Computed values

We ran SG4 on RbAgSb2S4 in C2 (remark: without LO-TO splitting) and found that its top zone-centre optical mode is 352 cm-1.

When SrPdAs in I4$_{1}$md, no. 109 is calculated with mBEEF, the D(E) averaged from about 0.4 eV below to about 0.4 eV above E$_{F}$ is 0.431 states/eV per atom.